DFT results

Calculations on Pt2CuZn (Fm-3m) with r²SCAN yield a L* (CIELAB colour) of 81, a CIELAB red-green coordinate a* of -2, a CIELAB b* of 5 and a CIELAB chroma C* of 5.